Task: estimate the r²SCAN result for the (100) surface of MoCoNi2Si5 (I-4m2) (5.6 Å film).
Answer: specific surface energy 1.87 J/m²

Q: What does SCAN+rVV10 give for the (0001) face of Pt2Cu (P63/mmc) (slab thickness = 19.7 Å) (remark: doubtful: it includes the strain energy of another functional's geometry)?
A: The specific surface energy is 1.42 J/m².

Task: estimate the PET-OMat-S (machine-learned potential) result for the (11-20) face of CaHg2 (P6/mmm) (slab thickness = 7.3 Å).
Answer: specific surface energy 0.53 J/m²

Task: estimate the r2SCAN+SOC result for the (100) face of NaCd2InS4 (I-42m) (slab thickness = 9.0 Å) (remark: doubtful: it includes the strain energy of another functional's geometry).
Answer: specific surface energy 0.61 J/m²

Q: What does HSE give for the (001) face of MgBi2 (C2/m) (slab thickness = 8.6 Å) (remark: doubtful: it includes the strain energy of another functional's geometry)?
A: The specific surface energy is 0.22 J/m².

Task: estimate the HSE result for the (11-20) surface of GaB2P2Sb (P3m1) (9.0 Å film) (remark: doubtful: it includes the strain energy of another functional's geometry).
Answer: specific surface energy 0.82 J/m²

Q: What does r²SCAN give for the (100) face of LaZnPO (P4/nmm) (slab thickness = 12.0 Å)?
A: The specific surface energy is 0.97 J/m².

Task: estimate the r2SCAN+D3(BJ)-ATM result for the (110) face of La2InGa (Fm-3m) (slab thickness = 13.5 Å).
Answer: specific surface energy 1.01 J/m²

Task: estimate the GGA-PBEsol result for the (110) face of Zr4CN (I41md) (slab thickness = 5.4 Å).
Answer: specific surface energy 2.41 J/m²

Q: What does MEAM (force field) give for the (100) surface of VNi (P4/nmm) (8.8 Å film)?
A: The specific surface energy is 2.48 J/m².

Task: estimate the WC result for the (0001) face of BaAu3Bi3 (P63/m) (slab thickness = 7.2 Å) (remark: doubtful: it includes the strain energy of another functional's geometry).
Answer: specific surface energy 0.59 J/m²

Task: estimate the HSE result for the (110) face of SrLa2 (I4/mmm) (slab thickness = 10.6 Å) (remark: doubtful: it includes the strain energy of another functional's geometry).
Answer: specific surface energy 0.57 J/m²

Task: estimate the LDA result for the (0001) face of Mg3V2O8 (R-3m) (slab thickness = 13.7 Å) (remark: doubtful: it includes the strain energy of another functional's geometry).
Answer: specific surface energy 1.72 J/m²

Task: estimate the TM result for the (010) face of CdSn5Se6 (C2/m) (slab thickness = 18.8 Å) (remark: doubtful: it includes the strain energy of another functional's geometry).
Answer: specific surface energy 0.41 J/m²

Q: What does PET-MAD-S 1.6 (machine-learned potential) give for the (010) face of Pd3Ag4 (Immm) (slab thickness = 7.9 Å)?
A: The specific surface energy is 1.33 J/m².

Q: What does GGA-PBEsol give for the (10-11) face of Co2CuSn4 (R-3m) (slab thickness = 10.5 Å)?
A: The specific surface energy is 1.13 J/m².